r²SCAN shifted to the HSE06 gap run on C1 Cl1 Na1 O2 [No. 12] finished: refractive index n along [010] at λ = 589 nm = 1.45, refractive index at 55° from [001] at a wavelength of 589 nm = 1.45, 589 nm refractive index along an indicatrix axis inclined at 31° to a = 1.68
DFT-r2SCAN run on Sc6RuRh5 [Cmmm] finished: worst-axis resistivity scaling figure of merit ρ_0 × λ = 21.8 ×10⁻¹⁶ Ω m²
DFT-r2SCAN run on Ga2 O12 Se4 Sr1 [No. 2] finished: first-order pressure coefficient of the electronic gap = -18.3 meV/GPa, computed dE_g/d ln V = 1.07 eV, computed V(∂E_g^dir/∂V) = 1.00 eV, bulk modulus (K) = 58.7 GPa
DFT-r2SCAN run on Fe3 Rh2 [No. 139] finished: R at λ = 450 nm = 58 %, R at λ = 550 nm = 56 %, R at λ = 633 nm = 56 %, R at λ = 650 nm = 56 %
DFT-r2SCAN run on Mn1 Ru2 Ta3 [No. 65] finished: E_form = -0.3 eV/atom
r²SCAN+rVV10 run on Ba1 Cl4 K1 Li1 [No. 11] finished: energy spacing of the two uppermost valence bands = 0.00 eV
DFT-HSE06 run on Cr1 S1 Sb1 [No. 198] finished: computed VBM–CBM gap = 1.1 eV
r²SCAN+rVV10 run on As2Se2S [P-1] finished: elastic constant C44 = 3.4 GPa, elastic constant C55 = 1.4 GPa, elastic constant C66 = 17.6 GPa, elastic constant C14 = -0.3 GPa, elastic constant C15 = -0.1 GPa, elastic constant C16 = -0.4 GPa
DFT-r2SCAN run on Cu1 Ir1 Ni1 Sn1 [No. 216] finished: wavelength at the reflectance minimum = 590 nm, reflectance at the dip = 46 %
DFT-r2SCAN run on TaRh5 [Cmmm] finished: elastic constant C44 = 185 GPa, elastic constant C55 = 194 GPa, elastic constant C66 = 182 GPa
r²SCAN+rVV10 run on Na3 P1 Sb2 Sr3 [No. 189] finished: E_form = -1.0 eV/atom
DFT-r2SCAN run on Al1 W1 Zr1 [No. 166] finished: avg. Bader charge (Zr) = 1.35 e, avg. Bader charge (W) = -1.59 e, avg. Bader charge (Al) = 0.24 e